Computed values

1. intermetallic SrZn2InGa (space group #107), neutral Zn-on-Sr antisite, supercell size: 25 atoms: PBEsol average DOS within approximately ±0.4 eV of the Fermi level 0.359 states/eV per atom
2. intermetallic Mn2Fe3Ga3 (space group #47), neutral C interstitial, supercell size: 32 atoms: r2SCAN+rVV10 average DOS within approximately ±0.4 eV of the Fermi level 0.553 states/eV per atom, spin polarization around the Fermi energy -24.62 %, max. atomic spin moment ms 3.150 μB
3. perovskite-type Rh3ScB, neutral B monovacancy, supercell size: 35 atoms: rev-vdW-DF2 average DOS within approximately ±0.4 eV of the Fermi level 0.653 states/eV per atom
4. intermetallic Pt9Sn2Bi (space group #123): rev-vdW-DF2 average DOS within approximately ±0.4 eV of the Fermi level 0.514 states/eV per atom
5. VZr4C2N3 (space group #44), neutral Zr monovacancy (site 3 of 4), supercell size: 30 atoms: PBEsol average DOS within approximately ±0.4 eV of the Fermi level 0.319 states/eV per atom
6. intermetallic HfFe6Ga6 (space group #71), neutral Ga monovacancy (site 3 of 3), supercell size: 26 atoms: HSEsol average DOS within approximately ±0.4 eV of the Fermi level 0.387 states/eV per atom, spin polarization around the Fermi energy -18.76 %, M_tot per cell 31.61 μB, max. atomic spin moment ms 3.025 μB
7. intermetallic ScZrCu4Ga2 (space group #187), neutral Sc-on-Ga antisite, supercell size: 32 atoms: PBEsol average DOS within approximately ±0.4 eV of the Fermi level 0.473 states/eV per atom
8. purple plague (AuAl2) (space group Fm-3m), Bi substituting for Al, 1 in 32: r2SCAN+SOC average DOS within approximately ±0.4 eV of the Fermi level 0.287 states/eV per atom
9. In3N2As (space group #156), P substitutional on N (site 1 of 2), 1/8 substitution: r²SCAN average DOS within approximately ±0.4 eV of the Fermi level 0.122 states/eV per atom
10. intermetallic SrCa2Zn9 (space group #12): r2SCAN+SOC average DOS within approximately ±0.4 eV of the Fermi level 0.393 states/eV per atom
11. RhCu6Ag2 (space group Imm2): HSE06 average DOS within approximately ±0.4 eV of the Fermi level 0.283 states/eV per atom, E_mix (ref. RhCu8 and RhAg8, both I4/mmm) 52.77 meV per atom
12. YPt2Ge2 (yttrium platinum germanide) (space group #129), neutral C interstitial, supercell size: 30 atoms: optB88-vdW average DOS within approximately ±0.4 eV of the Fermi level 0.443 states/eV per atom
13. Co2AsTe2, Sn substitutional on As in a sheet, 1/7 substitution: PBEsol average DOS within approximately ±0.4 eV of the Fermi level 0.614 states/eV per atom
14. β-tungsten, La substitutional (12-fold site), dopant: La, 3.12%: HISS average DOS within approximately ±0.4 eV of the Fermi level 0.416 states/eV per atom
15. Ru9Zn7Sb8 (ruthenium zinc antimonide) (space group #225), Ge substitutional on Sb (4-fold site), 1/8 substitution: PBEsol average DOS within approximately ±0.4 eV of the Fermi level 0.701 states/eV per atom
16. CsKHf2Te4 (cesium potassium hafnium telluride) (space group #6): HISS average DOS within approximately ±0.4 eV of the Fermi level 0.393 states/eV per atom, E_mix (ref. KHfTe2 and CsHfTe2, both R3m) 10.09 meV per atom
17. Li2ZnSi (lithium zinc silicide) (space group #164): optB86b-vdW average DOS within approximately ±0.4 eV of the Fermi level 0.081 states/eV per atom
18. ZrRuIrRh (space group Pmmm): PBEsol average DOS within approximately ±0.4 eV of the Fermi level 0.971 states/eV per atom, E_mix (ref. ZrRuIr2 and ZrRuRh2, both P4/mmm) 0.259 meV per atom
19. Mn6BGe2 (space group P-62m), neutral Mn vacancy (13-fold site), 27-atom cell: v2-sregTM average DOS within approximately ±0.4 eV of the Fermi level 0.754 states/eV per atom, spin polarization around the Fermi energy -3.96 %, M_tot per cell 48.3 μB, max. atomic spin moment ms 3.098 μB
20. 3C-barium ruthenate: PBEsol average DOS within approximately ±0.4 eV of the Fermi level 0.630 states/eV per atom, spin polarization around the Fermi energy 0.26 %, max. atomic spin moment ms 1.035 μB
21. intermetallic Sr2Pd4Zn5 (space group #69): PBEsol average DOS within approximately ±0.4 eV of the Fermi level 0.360 states/eV per atom
22. NbSi2 (niobium disilicide) (space group #151): WC average DOS within approximately ±0.4 eV of the Fermi level 0.321 states/eV per atom
23. USeTe (space group #62): LDA average DOS within approximately ±0.4 eV of the Fermi level 2.224 states/eV per atom, spin polarization around the Fermi energy 91.03 %, max. atomic spin moment ms 1.897 μB
24. intermetallic NpFe4Al8 (space group #139): r²SCAN average DOS within approximately ±0.4 eV of the Fermi level 0.591 states/eV per atom, spin polarization around the Fermi energy -17.27 %, max. atomic spin moment ms 3.356 μB